We ran HSE06-D3(BJ) on r2SCAN+rVV10 geometries on a bilayer of GaSe-type GaInS2 (S-Ga-In-S from the bottom) on HfSe2 in AbC AccA stacking (stacking order: bottom → top, anions: uppercase, in-plane lattices: strained to match) (remark: not checked against measurements) and found that its electrostatic potential offset between vacuum plateaus (top minus bottom) is -405.2 mV.
We ran rev-vdW-DF2 on a bilayer of H-WSeTe (Se-W-Te from the bottom) in AbA AbA stacking (sites lettered from the bottom, anions in capitals) (remark: not checked against measurements) and found that its electrostatic potential offset between vacuum plateaus (top minus bottom) is 1268.3 mV.
When AbC AcB-stacked HfSSe on HfSe2, with HfSSe ordered S-Hf-Se from the bottom (stacking order: bottom → top, anions: uppercase, in-plane lattices: strained to match) is calculated with HSE06-D3(BJ) on r2SCAN+rVV10 geometries (remark: not checked against measurements), the electrostatic potential offset between vacuum plateaus (top minus bottom) is -23.6 mV.
When a bilayer of boron phosphide on MoSSe (S-Mo-Se from the bottom) in AbA Ab stacking (sites lettered from the bottom, anions in capitals, strained to a common lattice) is calculated with optB86b-vdW (remark: not checked against measurements), the electrostatic potential offset between vacuum plateaus (top minus bottom) is 860.7 mV.
When a bilayer of BiTeI (Te-Bi-I from the bottom) in AbC BcA stacking (stacking written from the bottom layer up, anion sites capitalized) is calculated with rev-vdW-DF2 (remark: not checked against measurements), the electrostatic potential offset between vacuum plateaus (top minus bottom) is -782.6 mV, the rigid-layer shear mode frequency is 10.4 1/cm and the ω_LBM (rigid layers) is 21.5 1/cm.
When an antiparallel-stacked bilayer of ZnCl2 in the CdI2 structure on GaS, AbbA BaC configuration (stacking order: bottom → top, anions: uppercase, in-plane lattices: strained to match) is calculated with HSE06-D3(BJ) on r2SCAN+rVV10 geometries (remark: not checked against measurements), the electrostatic potential offset between vacuum plateaus (top minus bottom) is 68.1 mV.
We ran HSE06-D3(BJ) on r2SCAN+rVV10 geometries on an α-In2Se3-type In2S3 bilayer with AbBcA BaCcB stacking and the fourfold-coordinated cations of both layers away from the interface (P = 8 GPa along the layer normal, ABC notation starting at the bottom, uppercase for anion sites) (remark: not checked against measurements; a layer's own planes slip at some shifts, so it may keep its form only by symmetry) and found that its electrostatic potential offset between vacuum plateaus (top minus bottom) is -9.1 mV.
We ran optB86b-vdW on a bilayer of GaSe-type Ga2SSe (Se-Ga-Ga-S from the bottom) on GaSe midway between AbbA BaaB and AbbA CbbC stacking (sites lettered from the bottom, anions in capitals, strained to a common lattice) (remark: not checked against measurements) and found that its electrostatic potential offset between vacuum plateaus (top minus bottom) is -263.9 mV.
When a bilayer of SnSSe (Se-Sn-S from the bottom) on ZrS2 midway between AbC AcB and AbC BaC stacking (sites lettered from the bottom, anions in capitals, strained to a common lattice) is calculated with HSE06-D3(BJ) on r2SCAN+rVV10 geometries (remark: not checked against measurements), the electrostatic potential offset between vacuum plateaus (top minus bottom) is -290.3 mV.
When the SnSSe/GaSe (top/bottom) heterobilayer, AbbA CbA, SnSSe layer sequence S-Sn-Se from below (stacking order: bottom → top, anions: uppercase, in-plane lattices: strained to match) is calculated with optB86b-vdW (remark: not checked against measurements), the electrostatic potential offset between vacuum plateaus (top minus bottom) is 164.9 mV, the rigid-layer shear mode frequency is 17.5 1/cm and the ω_LBM (rigid layers) is 26.4 1/cm.
We ran HSE06-D3(BJ) on r2SCAN+rVV10 geometries on a bilayer of GaSe-type Ga2SeTe (Se-Ga-Ga-Te from the bottom) on SnSe2 in AbC BaaB stacking (stacking order: bottom → top, anions: uppercase, in-plane lattices: strained to match) (remark: not checked against measurements) and found that its electrostatic potential offset between vacuum plateaus (top minus bottom) is 341.1 mV.
When a bilayer of GaSe-type Ga2SSe (Se-Ga-Ga-S from the bottom) on ZrS2 midway between AbC AccA and AbC BaaB stacking (stacking order: bottom → top, anions: uppercase, in-plane lattices: strained to match) is calculated with HSE06-D3(BJ) on r2SCAN+rVV10 geometries (remark: not checked against measurements), the electrostatic potential offset between vacuum plateaus (top minus bottom) is -184.6 mV.